1. TiSiC2 (P-4m2, No. 115): DFT (LDA) formation energy 0.0 eV atom⁻¹
2. HfSnS4 (Pc, No. 7): DFT-r2SCAN formation energy -1.0 eV atom⁻¹